Calculated properties

According to PBEsol, Ti2Ta2CoAl7 (space group Imm2) (-0.5% biaxial strain in the (001) plane) has a magnetic moment per atom of 0.0 μB per atom.